Computed values

rhombohedral Zn$_2$SnSiO$_6$ [No. 146]
functional: r2SCAN+D3(BJ)-ATM
remark: without LO-TO splitting
highest Γ-point phonon frequency: 780 cm-1

AlPt3 [Pm-3m]
functional: PET-OMat-S (machine-learned potential)
remark: without LO-TO splitting
highest Γ-point phonon frequency: 205 cm-1

tetragonal NaLiTeO$_4$ [No. 82], ε = +2.4% along [110], all other strain components zero
functional: HSE06 hybrid DFT
remark: without LO-TO splitting
highest Γ-point phonon frequency: 813 cm-1

monoclinic K$_2$GeBr$_4$ [No. 12], under biaxial strain of -0.5% in the (001) plane
functional: r2SCAN meta-GGA
remark: without LO-TO splitting
highest Γ-point phonon frequency: 151 cm-1

tetragonal BaNi$_2$P$_2$ [No. 139], (001)-plane biaxial strain: +3.6%, cell clamped out of plane
functional: r2SCAN meta-GGA
remark: without LO-TO splitting
highest Γ-point phonon frequency: 309 cm-1

cubic Ni$_4$Mg$_3$In$_5$ [No. 215]
functional: DFT (PBEsol)
remark: without LO-TO splitting
highest Γ-point phonon frequency: 246 cm-1

Pd3In [Pm-3m], -0.75% biaxial strain in the (111) plane
functional: r2SCAN meta-GGA
remark: without LO-TO splitting
highest Γ-point phonon frequency: 202 cm-1

trigonal HfCrSi$_2$C$_4$ [No. 156], using the HfMoSi$_2$C$_4$ cell parameters
functional: SevenNet-0 (machine-learned potential)
remark: without LO-TO splitting
highest Γ-point phonon frequency: 760 cm-1